First-principles data

- MgIr₂ (P6₃/mmc), at the r2SCAN equilibrium geometry: DFT-r2SCAN vF (Fermi-surface average) 4.64 ×10⁵ m/s
- YNi4B (P6/mmm), r2SCAN structure: DFT-r2SCAN vF (Fermi-surface average) 4.29 ×10⁵ m/s
- NbNiTe₅ (Cmcm), crystal structure from r²SCAN, cell edges a, b, c in order of increasing length: r²SCAN + spin-orbit coupling (remark: without dispersion, so weakly bound layers or chains may lie too far apart) vF (Fermi-surface average) 5.66 ×10⁵ m/s
- BaRh₃Pb₆ (Cmcm), crystal structure from r2SCAN, cell edges c, a, b in order of increasing length: DFT-r2SCAN vF (Fermi-surface average) 5.17 ×10⁵ m/s